Calculated properties

[DFT-r2SCAN] AgCuSrAs2 in P4/nmm: states at the Fermi level = 0.27 per eV per atom
[DFT-r2SCAN] AlZnIr2 in P4/mmm: nearest neighbours (Ir–Al) = 2.59 Å, nearest neighbours (Ir–Zn) = 2.59 Å
[r2SCAN+U] Cu2MgP2O8 in C2: mean Bader basin volume (Cu) = 10.3 Å³, mean Bader basin volume (Mg) = 5.1 Å³, mean Bader basin volume (P) = 2.7 Å³, mean Bader basin volume (O) = 13.9 Å³
[DFT-r2SCAN] Ir2CoSe6 in Pnnm: nearest neighbours (Co–Se) = 2.37 Å, nearest neighbours (Ir–Se) = 2.45 Å
[r2SCAN+rVV10] C8H7ClN2 in C2/c: energy of formation = 0.0 eV/atom
[DFT-r2SCAN] Ga3PtMg3 in C2/m: states at Fermi level with spin-orbit coupling = 0.26 per eV per atom
[DFT-r2SCAN] silicon dioxide in Cmcm: electron mass (along c) = 0.60 m_e, electron mass (along a) = 0.62 m_e, electron mass (along b) = 0.64 m_e; vs measured: SiO2 (amorphous): electron mass 0.5 m_e (film, tunnelling effective mass, thermally grown thin oxide, Fowler-Nordheim tunnelling)
[DFT-r2SCAN] Sn4ZnRu in I4/mcm: unscreened plasma energy of free electrons = 2.24 eV, least unscreened plasma energy over polarisations = 1.84 eV, lowest plasmon = 14.05 eV, sunlight absorbed by an opaque piece = 42 %, daylight through a 10 nm film = 12 %, width of hyperbolic range = 0.00 eV